Computed values

With PET-MAD-S 1.6+D3(BJ) (machine-learned potential), we obtain for a free-standing 2D crystal of HfSnSe₂S₂ an E_mix (reference: HfSnS₄ and HfSnSe₄ sheets of the same type) of 1.387 meV/atom.